Calculations on Be3PbO4 (P-62c, No. 190) (on the lattice of BaBe3O4) with DFT (PBE) yield an average nearest-neighbour interatomic distance of 1.747 Å and a ⟨d⟩ from the Pb site to its 17 NNs of 2.934 Å.
With DFT (PBEsol), we obtain for Hf2ZrBa3O9 (P4/mmm, No. 123) a formation energy from the elements of -3.5 eV per atom.
Calculations on ZrNb2MoN4 (P-3m1) (+2% biaxial strain in the (11-20) plane) with DFT (PBEsol) yield an average volume per atom of 11 Å³/atom.
Calculations on Pb2HfRuO6 (P4/mmm) (at 6 GPa) with HSE06 hybrid DFT (remark: doubtful: the cells may be in different spin or electronic states, so their differences needn't come from the stated change) yield a maximum site-projected spin moment of 1.222 Bohr magnetons.
With HSEsol, we obtain for PbFCl-type CaFCl a calculated VBM–CBM gap of 7.1 eV.
With DFT (PBEsol), we obtain for Ga2SbBr (Cm, No. 8) (remark: doubtful: it includes the strain energy of another functional's geometry) a formation energy from the elements of -0.2 eV per atom.
Calculations on Ga3InSb2N6 (P3m1, No. 156) with DFT (PBEsol) yield a D(E) averaged from about 0.4 eV below to about 0.4 eV above EF of 0.170 states/eV per atom.
Calculations on In2CO (P-6m2, No. 187) with SevenNet-l3i5 (machine-learned potential) yield an average volume per atom of 16 Å³/atom.